Au3Cu5 (Cmmm), at 9 GPa by EAM (force field) -> mean atomic volume 12.9 Å³ per atom
RhBiSe (P2_13), at 10 GPa by HSE12s -> softest optical mode frequency at q = 0 (negative if unstable) 86.54 1/cm
tetragonal SrC2 (I4/mmm), -1.2% biaxial strain in the (110) plane by TASK -> computed energy band gap 2.53 eV
KBa2O6I (Fm-3m) by DFT-LDA -> computed minimum direct band gap 3.001 eV